Crystal  Space group  System  Theory  Remark  Result
Ag5 Sc1  P4/mmm, tetragonal  Au incorporated on the Ag sublattice (next to 10 Ag), 1 in 20  GGA-PBEsol  -  energy of substitution -0.16 eV
F12 Ni1 Ta2  P1̄, triclinic  sheet, 2 layers  HSE  -  highest spin moment of any atom 1.811 μB
(010)-oriented Pb1 S2 Sn1 surface  C2/m, monoclinic  12.3 Å film  HISS+SOC  doubtful: it includes the strain energy of another functional's geometry  γ_surf 0.05 J/m²
Nb1 W1  P4/nmm, tetragonal  -  HSE  -  calculated E_gap 0.00 eV
Lu1 O6 Sc2 Y1  R3, rhombohedral  -  r²SCAN  -  cell parameter a 5.523 angstrom; lattice constant c 14.40 angstrom
Rb3CrF6  Fm-3m  -  GGA-PBEsol  -  atomic volume 18.2 Å3/atom
(110)-oriented Al1 Pd1 Rh1 Zn1 surface  P4mm, tetragonal  8.5 Å film  GGA-PBEsol  -  DOS near E_F (about ±0.2 eV) 0.350 states/eV per atom
C3 N4 Zr7  C2/m, monoclinic  S incorporated on the N sublattice (site 1 of 2), 1 in 12  GGA-PBEsol  -  DOS near E_F (about ±0.4 eV) 0.266 states/eV per atom
InGaZnO4  R3m  Hg substituting for In, 1 in 4  GGA-PBEsol  -  energy of substitution 4.44 eV
Br2 Hg5 O4  Ibam, orthorhombic  Zn incorporated on the Hg sublattice (site 1 of 3), 1 in 20  SevenNet-l3i5 (machine-learned potential)  -  energy of substitution -1.90 eV
Mo4 Ta3 W1  P4/mmm, tetragonal  neutral Ta-on-Mo antisite (8-fold site), 32-atom cell, from the pure elements  PET-MAD-S 1.6 (machine-learned potential)  -  formation energy 0.57 eV
Hf4Zr4C4N  C2/m  -  GGA-PBEsol  -  atomic volume 15.0 Å3/atom
Sc3 Se1  Pnma, orthorhombic  In incorporated on the Sc sublattice (14-fold site), 1 in 24  SevenNet-0 (machine-learned potential)  -  energy of substitution -0.59 eV
Fe4Co3PtNi2  Amm2  -  HSE  -  calculated E_gap 0.00 eV
Y4PdAg2Ga  R-3m  -  optB88-vdW  doubtful: it includes the strain energy of another functional's geometry  heat of formation -0.60 eV per atom
Ge1 Pt1 S1  Pca2₁, orthorhombic  -  MVS  -  calculated E_gap 1.52 eV
Co1 Mg2 Ni1 Sb2  Ibam, orthorhombic  -  GGA-PBEsol  -  DOS near E_F (about ±0.4 eV) 0.574 states/eV per atom; DOS spin polarization near E_F -16.51 %; highest spin moment of any atom 0.775 μB
N4 Nb2 Ta1 V1  P3m1, trigonal  neutral Nb vacancy (site 2 of 2), 32-atom cell, from the pure elements  SevenNet-l3i5 (machine-learned potential)  -  formation energy 2.45 eV
Mg1 Pd4 Sb3 Sr2  P4̄m2, tetragonal  Bi incorporated on the Sb sublattice (5-fold site), 6.67% Bi  r²SCAN+SOC  -  DOS near E_F (about ±0.4 eV) 0.411 states/eV per atom
Ge1 N8 Si3 Sn2  Cm, monoclinic  C incorporated on the N sublattice (site 1 of 6), 1 in 16  TM  -  net spin magnetisation per cell 0.999 μB; highest spin moment of any atom 0.255 μB
Cd4HgTe5  Cm  neutral Te vacancy (site 4 of 5), 30-atom cell, from the pure elements  PET-OMat-S (machine-learned potential)  -  formation energy 1.58 eV
Mn2Ga2Ge  P-3m1  (10-10) surface, 10.6 Å film  GGA-PBEsol  -  workfunction 4.46 eV
(112̄0)-oriented cesium dibromoiodide surface  R3̄m, rhombohedral  16.1 Å film  r²SCAN  -  IP 6.09 eV
Hf1 S2 Se2 Ti1  Pm, monoclinic  sheet, 1 layer  DFT-LDA  -  IP 5.75 eV
hcp silver  P6₃/mmc, hexagonal  -  BLYP  -  DOS near E_F (about ±0.2 eV) 0.274 states/eV per atom; Fermi velocity averaged over the Fermi surface 13.95 10⁵ m/s
La2 P4 Pt1 Rh3  C222, orthorhombic  neutral Pt-on-Rh antisite (4-fold site), 30-atom cell  HSE  -  DOS near E_F (about ±0.4 eV) 0.319 states/eV per atom
Ni1 Ru1 Si1  P3m1, trigonal  Co incorporated on the Ni sublattice (next to 3 Ni, 6 Ru and 5 Si), 1 in 12  PET-OMat-S (machine-learned potential)  -  energy of substitution 0.04 eV
Cu2 Hg1 S2 Si1 Te2  C2, monoclinic  Zn incorporated on the Cu sublattice, 1 in 8  r²SCAN+rVV10  doubtful  energy of substitution 0.11 eV
F4 Fe3 Mn1 Se4  P3m1, trigonal  -  TM  doubtful: it includes the strain energy of another functional's geometry  heat of formation -1.01 eV per atom
(101̄0)-oriented Ga1 Rh1 Zr1 surface  P6̄2m, hexagonal  12.5 Å film  HSE12s  -  calculated E_gap 0.00 eV
(001)-oriented K1 Na1 O6 Ru2 surface  C2/c, monoclinic  6.8 Å film  GGA-PBEsol  not the ground state  IP 4.09 eV
As7 Ga1 In6  Cm, monoclinic  Al incorporated on the In sublattice (site 6 of 6), 1 in 18  SevenNet-l3i5+D3(BJ) (machine-learned potential)  -  energy of substitution -0.59 eV